Simulation summary

Compound, System, Method, Remark, Ta–O distance for the scissile bond (attacked to departing atom) [Å], Distance from the molecule-derived Br to the attacked Ta site [Å], d(Br_molecule–H_transferred) [Å], O···H distance (leaving atom to transferred atom) [Å]
Ta₂O₅ in the amorphous state, "reaction Ta-O + HBr → Ta-Br + H-O of one molecule with one Ta-O bond, product of attack at the Ta of one TaO6 unit, on a typical 1.9 Å bond whose leaving O was shared by 3 Ta at 125° and 140° to it", r2SCAN+rVV10, a learned potential made the glass; other bonds change too; the molecule splits at another bond first; the attacked bond doesn't fully break, 2.11, 2.58, 5.12, 0.98